DFT results

Crystal  Space group  System  Functional  Result
SnC  P63mc  +1.6% uniaxial strain along [11-20], other dimensions held  SevenNet-0 (machine-learned potential)  strain-induced change in total energy 3.421 meV per atom; σ (uniaxial, tension positive) 4.128 GPa
V$_{2}$FeSi$_{2}$  P4/mbm, No. 127  -  r2SCAN+rVV10  average volume per atom 12.6 Å³ per atom
Zn$_{3}$BeSe$_{4}$  P-43m, No. 215  uniaxial strain ε = -1.5% along [001]  MS-B86bl  average electron effective mass 0.15 m_0
Ca2LaInCu2Se6  Pm  -  DFT (PBEsol)  average electron effective mass 0.23 m_0